Calculated properties

compound & space group & functional & result \\
\hline
Rb$_{2}$GeBr$_{6}$ & Fm$\bar{3}$m, no. 225 & HSEsol & calculated electronic band gap 1.79 eV \\
Sc$_{2}$MgPbO$_{5}$ & Cmcm, no. 63 & DFT (PBEsol) & formation energy -2.79 eV atom⁻¹ \\
Ir$_{4}$GdB & Cmmm, no. 65 & r2SCAN meta-GGA & mean atomic volume 15.3 Å^3/atom \\
β-lithium nitride & P6$_{3}$/mmc, no. 194 & DFT (PBE) & total magnetic moment per atom 0.00 μB/atom \\